Simulation summary

| formula | space group | case | functional | transition level above valence band (-1/-2) [eV] | transition level below conduction band (-1/-2) [eV] |
|---|---|---|---|---|---|
| BaNiO₂ | Cmcm | interstitial O | DD-RSH-CAM | 2.88 | 1.68 |